compound	space group	case	method	result
RbInSe	Cmcm	uniaxial strain ε = +2% along [010]	DFT-r2SCAN	longest Rb bond length in the first coordination shell 4.421 Å; avg. transverse strain εT -0.328 %
Rb3CuI2	Immm	under biaxial strain of +1% in the (001) plane	DFT-HSE06	longest Rb bond length in the first coordination shell 3.740 Å; ε⊥ (normal to the (001) plane) -0.780 %